Simulation summary

Task: estimate the r2SCAN result for Zr2TiCN2 (P3m1) (applied [0001]–[1-100] shear of +3.6%).
Answer: density of states N(E) averaged over approximately EF ± 0.2 eV 0.312 states/eV per atom, strain energy 8.637 meV/atom and stress in shear 6.559 GPa

Task: estimate the r2SCAN result for Ta3Al (P4/mmm) (at the lattice parameters of V3Al).
Answer: density of states N(E) averaged over approximately EF ± 0.2 eV 0.447 states/eV per atom, mean Fermi velocity ⟨vF⟩ 5.338 10⁵ m/s, Hill shear modulus 132.6 GPa, Hill Young's modulus EH 359.1 GPa, elastic modulus C11 557.2 GPa and elastic modulus C12 372.3 GPa

Q: What does r²SCAN+D3(BJ) give for UNBr (P4/nmm) (remark: doubtful)?
A: The density of states N(E) averaged over approximately EF ± 0.2 eV is 0.554 states/eV per atom and the spin polarization ratio near the Fermi energy is 100 %.

Task: estimate the LDA result for GeSi2C2 (R3m) (on the lattice of SnSi2C2).
Answer: density of states N(E) averaged over approximately EF ± 0.2 eV 0.124 states/eV per atom

Task: estimate the r2SCAN result for Zr2MoSb (P4/mmm).
Answer: density of states N(E) averaged over approximately EF ± 0.2 eV 0.619 states/eV per atom and mean Fermi velocity ⟨vF⟩ 4.368 10⁵ m/s

Task: estimate the r2SCAN result for Y4SnSbS2 (P2/m) (biaxial ε∥ = -2.4%, (010) plane).
Answer: density of states N(E) averaged over approximately EF ± 0.2 eV 0.274 states/eV per atom, strain energy 13.09 meV/atom and mean in-plane stress (negative in compression) -3.577 GPa

Task: estimate the OFR2 result for Fe7Ni (Pmmm).
Answer: density of states N(E) averaged over approximately EF ± 0.2 eV 0.738 states/eV per atom, spin polarization ratio near the Fermi energy -37.13 % and largest single-site spin moment (m_max) 2.786 Bohr magnetons

Q: What does rev-vdW-DF2 give for PdO2F5 (P1)?
A: The density of states N(E) averaged over approximately EF ± 0.2 eV is 0.708 states/eV per atom.

Q: What does r²SCAN+rVV10 give for Sc2Se (P-3m1)?
A: The density of states N(E) averaged over approximately EF ± 0.2 eV is 0.936 states/eV per atom.

Q: What does r²SCAN+rVV10 give for VSnS2Se2 (Pm) (biaxial ε∥ = +1.5%, (100) plane)?
A: The density of states N(E) averaged over approximately EF ± 0.2 eV is 0.431 states/eV per atom, the spin polarization ratio near the Fermi energy is 59.92 % and the largest single-site spin moment (m_max) is 1.212 Bohr magnetons.

Q: What does PBEsol give for Cd2PtSn (Cmc21) (uniaxial strain ∥ [001]: -0.5%)?
A: The density of states N(E) averaged over approximately EF ± 0.2 eV is 0.341 states/eV per atom.

Q: What does r²SCAN+rVV10 give for PdCrSe4 (P2/m)?
A: The density of states N(E) averaged over approximately EF ± 0.2 eV is 0.385 states/eV per atom, the spin polarization ratio near the Fermi energy is 26.42 % and the largest single-site spin moment (m_max) is 2.959 Bohr magnetons.